Calculated properties

Formula	Space group	System	Functional	Volume [Å³/atom]
AlB7N8	Cm	-	PET-OMat-S+D3(BJ) (machine-learned potential)	9.3
ZnScZr2	Pmm2	at 6 GPa	GGA-PBEsol	18.8